Calculated properties

## H-terminated Si(100)-(2×1), one H per surface dimer atom, inhibitor layer of butylphosphonic acid (bound by BuPO3H2 + H* → PC4H10O3* + H2), 1.18 nm² slab cell, inhibitor loading 0.8 molecules/nm²
r2SCAN+rVV10 results
remark: this layer may not form
highest occupied Kohn-Sham eigenvalue of the slab, measured from the vacuum level: -4.82 eV
lowest unoccupied eigenvalue of the slab, aligned to the vacuum level: -3.18 eV